CaNi3As2 (C2/m, monoclinic) was studied in DFT-r2SCAN, where its electrons per atom (filled shells, Ni 3d) equals 8.9, its band centre from the Fermi level (filled shells, Ni 3d) equals -2.05 eV, its electrons per atom (filled shells, As 4s) equals 1.7, its band centre from the Fermi level (filled shells, As 4s) equals -12.16 eV, its electrons per atom (filled shells, As 4p) equals 4.1 and its band centre from the Fermi level (filled shells, As 4p) equals -4.45 eV.

Ba4Sr5Zn2 (P2/m, monoclinic) was studied in DFT-r2SCAN, where its resistivity times mean free path along worst axis equals 156 ×10⁻¹⁶ Ω m² and its spin polarisation of current equals -17 %.

Within DFT-r2SCAN, Y6RhS4 (Cmcm, orthorhombic) is found to have a nearest neighbours (Y–S) of 2.73 Å and a nearest neighbours (Y–Rh) of 2.77 Å.

Within r2SCAN with spin–orbit coupling, ordered GaSb0.25As0.75 (P-43m, cubic) is found to have a valence split off energy of 0.45 eV, a valence spin splitting of 0.00 meV and a conduction spin splitting of 0.00 meV.